DFT results

| Crystal | Space group | Theory | E_form [eV atom⁻¹] |
|---|---|---|---|
| YMn8Fe4 | Cm | r²SCAN | 0.03 |
| potassium magnesium plutonium selenide (K2MgPuSe4) | P2/m | r2SCAN+rVV10 | -1.56 |
| Sc-Cu-Al compound Sc3Cu2Al4 | C2/m | r²SCAN | -0.46 |
| bismuth aluminum rhodium oxide (BiAlRhO6) | P-31c | r²SCAN | -1.54 |
| Hf-Fe-Co-In compound HfFeCoIn | F-43m | r²SCAN | -0.13 |
| Mo-Pd-Pt compound Mo2Pd4Pt3 | P-1 | r²SCAN | -0.18 |
| Y2SeBr2 | R-3m | r2SCAN+rVV10 | -1.99 |
| Li4SmY3S8 | R-3m | r²SCAN | -2.11 |
| Rh-Al compound Rh3Al4 | R-3m | r²SCAN | -0.98 |
| Ca-Ag-In-Sn compound Ca2Ag4InSn3 | P-4m2 | r²SCAN | -0.30 |
| Sc-Co-Zn compound Sc3CoZn | Fmmm | r²SCAN | -0.23 |
| C8H9N3O2S2 | P-1 | r2SCAN+rVV10 | -0.15 |